Simulation summary

Compound; Symmetry; Theory; Result
C₁₀H₁₆N₆O₄S; P1̄; r2SCAN+rVV10; "electron occupation of the 2p subshell per nitrogen atom 3.7; centroid of the occupied N 2p PDOS (E_VBM = 0) -4.78 eV; electron occupation of the 3p subshell per sulfur atom 1.4; centroid of the occupied S 3p PDOS (E_VBM = 0) -6.68 eV"
intermetallic Sc₃MoRu₄; R3̄m; DFT (r2SCAN); "electron occupation of the 3d subshell per scandium atom 1.8; normalized first moment of the occupied Sc 3d projected density of states about E_F -2.16 eV; electron occupation of the 4d subshell per molybdenum atom 5.0; normalized first moment of the occupied Mo 4d projected density of states about E_F -3.15 eV; electron occupation of the 4d subshell per ruthenium atom 7.4; normalized first moment of the occupied Ru 4d projected density of states about E_F -2.32 eV"
CaPt5Sb2; Immm; DFT (r2SCAN); "electron occupation of the 5d subshell per platinum atom 9.1; normalized first moment of the occupied Pt 5d projected density of states about E_F -3.37 eV; electron occupation of the 5s subshell per antimony atom 1.6; normalized first moment of the occupied Sb 5s projected density of states about E_F -10.59 eV; electron occupation of the 5p subshell per antimony atom 3.4; normalized first moment of the occupied Sb 5p projected density of states about E_F -4.79 eV"
yttrium bismuth oxide (Y₂Bi₂O₇); P2₁; DFT (r2SCAN); "electron occupation of the 2p subshell per oxygen atom 5.0; centroid of the occupied O 2p PDOS (E_VBM = 0) -2.29 eV"
titanium iridium germanide (Ti₃Ir₂Ge₃); P6̄2m; DFT (r2SCAN); "electron occupation of the 4p subshell per germanium atom 3.0; normalized first moment of the occupied Ge 4p projected density of states about E_F -3.65 eV"
cesium rubidium osmium oxide (Cs₂RbOsO₄); C2; DFT (r2SCAN); "electron occupation of the 2p subshell per oxygen atom 5.0; centroid of the occupied O 2p PDOS (E_VBM = 0) -3.90 eV"
scandium titanium niobium nitride (Sc₃Ti₂NbN₆); C2/m; DFT (r2SCAN); "electron occupation of the 3d subshell per scandium atom 1.5; normalized first moment of the occupied Sc 3d projected density of states about E_F -4.20 eV; electron occupation of the 3d subshell per titanium atom 2.4; normalized first moment of the occupied Ti 3d projected density of states about E_F -3.89 eV; electron occupation of the 4d subshell per niobium atom 3.3; normalized first moment of the occupied Nb 4d projected density of states about E_F -4.32 eV"
C₁₁H₁₅CrN₂O₁₀; C2/c; r2SCAN+rVV10; "electron occupation of the 2p subshell per carbon atom 2.5; centroid of the occupied C 2p PDOS (E_VBM = 0) -5.80 eV; electron occupation of the 2p subshell per oxygen atom 4.8; centroid of the occupied O 2p PDOS (E_VBM = 0) -4.57 eV"
Ta2W3; P4/mmm; DFT (r2SCAN); "electron occupation of the 5d subshell per tantalum atom 4.0; normalized first moment of the occupied Ta 5d projected density of states about E_F -2.19 eV; electron occupation of the 5d subshell per tungsten atom 5.0; normalized first moment of the occupied W 5d projected density of states about E_F -2.28 eV"
intermetallic Ag₁₂Zn₃In; P4/mmm; DFT (r2SCAN); "electron occupation of the 4d subshell per silver atom 9.9; normalized first moment of the occupied Ag 4d projected density of states about E_F -5.09 eV; electron occupation of the 3d subshell per zinc atom 10; normalized first moment of the occupied Zn 3d projected density of states about E_F -7.72 eV; electron occupation of the 5s subshell per indium atom 1.4; normalized first moment of the occupied In 5s projected density of states about E_F -5.98 eV"
silver bismuth tin selenide (AgBiSnSe₄); Imma; r2SCAN+rVV10; "electron occupation of the 4d subshell per silver atom 9.8; normalized first moment of the occupied Ag 4d projected density of states about E_F -3.49 eV; electron occupation of the 6s subshell per bismuth atom 2.0; normalized first moment of the occupied Bi 6s projected density of states about E_F -9.98 eV; electron occupation of the 6p subshell per bismuth atom 2.3; electron occupation of the 5s subshell per tin atom 1.3"
barium gadolinium cobalt oxide (BaGdCo₂O₅); P4/mmm; r2SCAN+U; "electron occupation of the 5p subshell per barium atom 5.9; normalized first moment of the occupied Ba 5p projected density of states about E_F -11.33 eV; electron occupation of the 5d subshell per gadolinium atom 1.2; normalized first moment of the occupied Gd 5d projected density of states about E_F -3.60 eV; electron occupation of the 4f subshell per gadolinium atom 7.1; normalized first moment of the occupied Gd 4f projected density of states about E_F -3.10 eV"
potassium radium bromide (K₆RaBr₈); Fm3̄m; r2SCAN+rVV10; "electron occupation of the 3p subshell per potassium atom 6.0; centroid of the occupied K 3p PDOS (E_VBM = 0) -11.49 eV; electron occupation of the 4p subshell per bromine atom 5.8; centroid of the occupied Br 4p PDOS (E_VBM = 0) -0.50 eV"
intermetallic Sr₅Cu₄; P6₃/mcm; DFT (r2SCAN); "electron occupation of the 3d subshell per copper atom 9.9; normalized first moment of the occupied Cu 3d projected density of states about E_F -2.75 eV"
strontium bismuth aluminum oxide (Sr₂BiAlO₆); P2₁/c; DFT (r2SCAN); "electron occupation of the 6s subshell per bismuth atom 0.9; centroid of the occupied Bi 6s PDOS (E_VBM = 0) -9.04 eV; electron occupation of the 6p subshell per bismuth atom 1.1; centroid of the occupied Bi 6p PDOS (E_VBM = 0) -4.32 eV; electron occupation of the 3p subshell per aluminum atom 0.7; centroid of the occupied Al 3p PDOS (E_VBM = 0) -3.58 eV"
intermetallic La₅Cu₂Au; I4/mcm; DFT (r2SCAN); "electron occupation of the 5d subshell per lanthanum atom 2.3; normalized first moment of the occupied La 5d projected density of states about E_F -1.41 eV; electron occupation of the 4f subshell per lanthanum atom 0.1; normalized first moment of the occupied La 4f projected density of states about E_F -1.25 eV; electron occupation of the 3d subshell per copper atom 9.7; normalized first moment of the occupied Cu 3d projected density of states about E_F -3.16 eV"
titanium palladium carbide (Ti₃PdC); C2/m; DFT (r2SCAN); "electron occupation of the 3d subshell per titanium atom 2.8; normalized first moment of the occupied Ti 3d projected density of states about E_F -1.99 eV; electron occupation of the 4d subshell per palladium atom 9.2; normalized first moment of the occupied Pd 4d projected density of states about E_F -3.82 eV; electron occupation of the 2p subshell per carbon atom 3.4; normalized first moment of the occupied C 2p projected density of states about E_F -3.59 eV"
rubidium potassium mercury oxide (Rb₂K₂Hg₂O); C2/m; DFT (r2SCAN); "electron occupation of the 2p subshell per oxygen atom 5.4; normalized first moment of the occupied O 2p projected density of states about E_F -1.66 eV"
C28H24N4O14S6; P-1; r2SCAN+rVV10; "electron occupation of the 2p subshell per carbon atom 2.7; centroid of the occupied C 2p PDOS (E_VBM = 0) -5.31 eV; electron occupation of the 1s subshell per hydrogen atom 0.6; centroid of the occupied H 1s PDOS (E_VBM = 0) -6.02 eV; electron occupation of the 2p subshell per oxygen atom 4.5; centroid of the occupied O 2p PDOS (E_VBM = 0) -4.12 eV"
calcium niobium oxide (Ca₆NbO₈); Fm3̄m; DFT (r2SCAN); "electron occupation of the 4d subshell per niobium atom 2.9; centroid of the occupied Nb 4d PDOS (E_VBM = 0) -5.48 eV; electron occupation of the 2p subshell per oxygen atom 5.3; centroid of the occupied O 2p PDOS (E_VBM = 0) -5.34 eV"
Tb3Rh4Ge13; Pm-3n; DFT (r2SCAN); "electron occupation of the 5d subshell per terbium atom 2.2; normalized first moment of the occupied Tb 5d projected density of states about E_F -3.55 eV; electron occupation of the 4d subshell per rhodium atom 8.3; normalized first moment of the occupied Rh 4d projected density of states about E_F -3.50 eV; electron occupation of the 4s subshell per germanium atom 1.5; normalized first moment of the occupied Ge 4s projected density of states about E_F -8.55 eV"
NbI5; P-1; r2SCAN+rVV10; "electron occupation of the 4d subshell per niobium atom 3.9; electron occupation of the 5p subshell per iodine atom 5.1; centroid of the occupied I 5p PDOS (E_VBM = 0) -1.96 eV"
titanium chromium indium carbide (Ti₄Cr₂In₃C₃); C2/c; DFT (r2SCAN); "electron occupation of the 3d subshell per titanium atom 2.8; normalized first moment of the occupied Ti 3d projected density of states about E_F -2.47 eV; electron occupation of the 3d subshell per chromium atom 5.0; normalized first moment of the occupied Cr 3d projected density of states about E_F -2.35 eV; electron occupation of the 5s subshell per indium atom 1.1; normalized first moment of the occupied In 5s projected density of states about E_F -5.77 eV"
intermetallic Ba₃Mg₂Bi₄; C2/m; r2SCAN+rVV10; "electron occupation of the 5p subshell per barium atom 6.0; centroid of the occupied Ba 5p PDOS (E_VBM = 0) -13.96 eV; electron occupation of the 6s subshell per bismuth atom 1.9; centroid of the occupied Bi 6s PDOS (E_VBM = 0) -10.44 eV; electron occupation of the 6p subshell per bismuth atom 4.6; centroid of the occupied Bi 6p PDOS (E_VBM = 0) -1.89 eV"